Computed values

At the r2SCAN+rVV10 level, tetragonal (P42/nmc) Hf0.5Zr0.5O2 with Ga on 9.38% of the cation sites and V on 9.38% of the cation sites (stress-free, one quasi-random Hf13Zr13Ga3V3O64 cell) (remark: the tetragonal cell is distorted, and is tetragonal only on average) shows a mean Bader charge of Ga of 2.00 e, a mean Bader charge of Hf of 2.73 e, a mean Bader charge of Zr of 2.69 e, a mean Bader charge of V of 2.36 e and a mean Bader charge of O of -1.31 e. According to r2SCAN+rVV10, layered hexagonal GaN doped with 50 cat% Sc, held flat (on a wurtzite-phase (0001) template at 0% epitaxial strain, single quasirandom Ga<sub>24</sub>Sc<sub>24</sub>N<sub>48</sub> supercell) has a mean Bader charge of Ga of 1.67 e, a mean Bader charge of Sc of 1.87 e and a mean Bader charge of N of -1.77 e. At the r2SCAN+rVV10 level, wurtzite-structure GaN containing 16.7 at.% zinc and 16.7 at.% tin relative to total cations (stress-free, Ga<sub>32</sub>Zn<sub>8</sub>Sn<sub>8</sub>N<sub>48</sub> SQS supercell, one configuration) shows a mean Bader charge of Ga of 1.66 e, a mean Bader charge of Zn of 1.12 e, a mean Bader charge of Sn of 2.03 e and a mean Bader charge of N of -1.63 e. At the r2SCAN+rVV10 level, GaN in the sodium chloride structure with Zn occupying 4.17% of the cation positions and O occupying 4.17% of the anion positions (stress-free, Ga<sub>46</sub>Zn<sub>2</sub>N<sub>46</sub>O<sub>2</sub> SQS supercell, one configuration) shows a mean Bader charge of Ga of 1.77 e, a mean Bader charge of Zn of 1.24 e, a mean Bader charge of N of -1.76 e and a mean Bader charge of O of -1.39 e. According to r2SCAN+rVV10, wurtzite-structure GaN containing 12.5 at.% zinc and 12.5 at.% silicon relative to total cations (stress-free, Ga<sub>36</sub>Zn<sub>6</sub>Si<sub>6</sub>N<sub>48</sub> SQS supercell, one configuration) has a mean Bader charge of Ga of 1.67 e, a mean Bader charge of Si of 3.14 e, a mean Bader charge of Zn of 1.12 e and a mean Bader charge of N of -1.78 e. At the r2SCAN+rVV10 level, Ga,Sc-codoped polar orthorhombic (Pca2_1) Hf<sub>0.5</sub>Zr<sub>0.5</sub>O<sub>2</sub> with Ga on 6.25% and Sc on 6.25% of the cation sites and compensating vacancies on 3.12% of the O sites (stress-free, Hf<sub>14</sub>Zr<sub>14</sub>Ga<sub>2</sub>Sc<sub>2</sub>O<sub>62</sub> SQS supercell, one configuration) (remark: a more distorted form of the stress-free polar phase is lower) shows a mean Bader charge of Ga of 2.00 e, a mean Bader charge of Hf of 2.72 e, a mean Bader charge of Zr of 2.68 e, a mean Bader charge of Sc of 2.11 e and a mean Bader charge of O of -1.35 e. According to r2SCAN+rVV10, wurtzite GaN doped with 33.3% Sc on the cation sites (film orientation (0001), -1% biaxial strain, Ga<sub>32</sub>Sc<sub>16</sub>N<sub>48</sub> simulation cell, one quasi-random structure) has a mean Bader charge of Ga of 1.65 e, a mean Bader charge of Sc of 1.88 e and a mean Bader charge of N of -1.73 e. At the r2SCAN+rVV10 level, GaN in the flat-layer P6_3/mmc-type hexagonal structure (planarity imposed), with Ca on 16.7% and Zr on 16.7% of cation sites (stress-free, Ga<sub>32</sub>Ca<sub>8</sub>Zr<sub>8</sub>N<sub>48</sub> SQS supercell, one configuration) shows a mean Bader charge of Ga of 1.64 e, a mean Bader charge of Ca of 1.43 e, a mean Bader charge of Zr of 2.31 e and a mean Bader charge of N of -1.72 e. At the r2SCAN+rVV10 level, Ga-doped monoclinic ZrO<sub>2</sub> (P21/c) with Ga on 12.5% of cation sites and charge-compensating vacancies on 3.12% of O sites (in-plane cell vectors of the polar phase's (111) plane scaled by +2% biaxial strain, own orientation of lowest energy, one special quasi-random Zr<sub>28</sub>Ga<sub>4</sub>O<sub>62</sub> cell) shows a mean Bader charge of Ga of 1.99 e, a mean Bader charge of Zr of 2.67 e and a mean Bader charge of O of -1.34 e. At the r2SCAN+rVV10 level, zinc-substituted bulk GaN in the graphite-like hexagonal phase (sheets held planar, 18.8% of cations substituted, compensated by removing 6.25% of the nitrogen) (stress-free, Ga<sub>39</sub>Zn<sub>9</sub>N<sub>45</sub> SQS supercell, one configuration) shows a mean Bader charge of Ga of 1.68 e, a mean Bader charge of Zn of 1.09 e and a mean Bader charge of N of -1.68 e. According to r2SCAN+rVV10, polar orthorhombic (Pca21) Hf0.5Zr0.5O2 with Ga on 6.25% of the cation sites and compensating vacancies on 1.56% of the O sites ((111) film at +1% biaxial strain, one quasi-random Hf15Zr15Ga2O63 cell) has a mean Bader charge of Ga of 2.00 e, a mean Bader charge of Hf of 2.73 e, a mean Bader charge of Zr of 2.69 e and a mean Bader charge of O of -1.35 e. At the r2SCAN+rVV10 level, wurtzite GaN with Sc on 16.7% of the cation sites ((0001) film at 0% biaxial strain, one quasi-random Ga40Sc8N48 cell) shows a mean Bader charge of Ga of 1.65 e, a mean Bader charge of Sc of 1.90 e and a mean Bader charge of N of -1.69 e. At the r2SCAN+rVV10 level, zinc blende GaN doped with 45.8% Sc on the cation sites (stress-free, Ga<sub>26</sub>Sc<sub>22</sub>N<sub>48</sub> SQS supercell, one configuration) shows a mean Bader charge of Ga of 1.61 e, a mean Bader charge of Sc of 1.87 e and a mean Bader charge of N of -1.73 e. According to r2SCAN+rVV10, cubic zinc-blende (F-43m) Ga<sub>0.75</sub>Sc<sub>0.25</sub>N with 6.25% O on the anion sublattice and compensating cation vacancies on 2.08% of cation sites (stress-free, Ga<sub>35</sub>Sc<sub>12</sub>N<sub>45</sub>O<sub>3</sub> SQS supercell, one configuration) has a mean Bader charge of Ga of 1.64 e, a mean Bader charge of Sc of 1.89 e, a mean Bader charge of N of -1.69 e and a mean Bader charge of O of -1.34 e. According to r2SCAN+rVV10, GaN in the sodium chloride structure with Zn occupying 8.33% of the cation positions and O occupying 8.33% of the anion positions (stress-free, Ga<sub>44</sub>Zn<sub>4</sub>N<sub>44</sub>O<sub>4</sub> SQS supercell, one configuration) has a mean Bader charge of Ga of 1.77 e, a mean Bader charge of Zn of 1.22 e, a mean Bader charge of N of -1.75 e and a mean Bader charge of O of -1.40 e. At the r2SCAN+rVV10 level, zincblende GaN with 2.08% of the cations replaced by Be and 2.08% of the anions by O (stress-free, Ga<sub>47</sub>BeN<sub>47</sub>O SQS supercell, one configuration) shows a mean Bader charge of Ga of 1.66 e, a mean Bader charge of Be of 1.74 e, a mean Bader charge of N of -1.67 e and a mean Bader charge of O of -1.36 e. According to r2SCAN+rVV10, B1-phase GaN with Zn occupying 8.33% and Ti occupying 8.33% of cation sites (stress-free, Ga<sub>40</sub>Zn<sub>4</sub>Ti<sub>4</sub>N<sub>48</sub> SQS supercell, one configuration) has a mean Bader charge of Ga of 1.75 e, a mean Bader charge of Ti of 2.10 e, a mean Bader charge of Zn of 1.22 e and a mean Bader charge of N of -1.74 e. According to r2SCAN+rVV10, layered hexagonal Ga<sub>0.75</sub>Sc<sub>0.25</sub>N doped with 4.17 cat% In, held flat (stress-free, Ga<sub>34</sub>Sc<sub>12</sub>In<sub>2</sub>N<sub>48</sub> SQS supercell, one configuration) has a mean Bader charge of Ga of 1.68 e, a mean Bader charge of Sc of 1.90 e, a mean Bader charge of In of 1.64 e and a mean Bader charge of N of -1.73 e. According to r2SCAN+rVV10, zinc blende Ga<sub>0.75</sub>Sc<sub>0.25</sub>N doped with 2.08% Y on the cation sites (stress-free, Ga<sub>35</sub>Sc<sub>12</sub>YN<sub>48</sub> SQS supercell, one configuration) has a mean Bader charge of Ga of 1.62 e, a mean Bader charge of Sc of 1.88 e, a mean Bader charge of Y of 1.95 e and a mean Bader charge of N of -1.70 e. At the r2SCAN+rVV10 level, P42/nmc tetragonal ZrO<sub>2</sub>, Ga on 6.25% of cation sites, compensating O vacancies on 1.56% of O sites (stress-free, Zr<sub>30</sub>Ga<sub>2</sub>O<sub>63</sub> SQS supercell, one configuration) shows a mean Bader charge of Ga of 1.99 e, a mean Bader charge of Zr of 2.69 e and a mean Bader charge of O of -1.34 e. According to r2SCAN+rVV10, wurtzite GaN ((0001) film at -1% biaxial strain) has a mean Bader charge of Ga of 1.67 e and a mean Bader charge of N of -1.67 e. At the r2SCAN+rVV10 level, zinc blende GaN with O on 6.25% of the anion sites and compensating vacancies on 2.08% of the cation sites (stress-free, Ga47N45O3 cell) shows a mean Bader charge of Ga of 1.67 e, a mean Bader charge of N of -1.65 e and a mean Bader charge of O of -1.32 e. At the r2SCAN+rVV10 level, cubic zinc-blende GaN with 8.33% of the cations substituted by Mg and 8.33% by Zr (stress-free, Ga<sub>40</sub>Mg<sub>4</sub>Zr<sub>4</sub>N<sub>48</sub> SQS supercell, one configuration) shows a mean Bader charge of Ga of 1.64 e, a mean Bader charge of Zr of 2.28 e, a mean Bader charge of Mg of 1.69 e and a mean Bader charge of N of -1.70 e. At the r2SCAN+rVV10 level, layered hexagonal Ga<sub>0.75</sub>Sc<sub>0.25</sub>N doped with 8.33 cat% Gd, held flat (stress-free, Ga<sub>32</sub>Sc<sub>12</sub>Gd<sub>4</sub>N<sub>48</sub> SQS supercell, one configuration) shows a mean Bader charge of Ga of 1.66 e, a mean Bader charge of Gd of 1.88 e, a mean Bader charge of Sc of 1.90 e and a mean Bader charge of N of -1.74 e.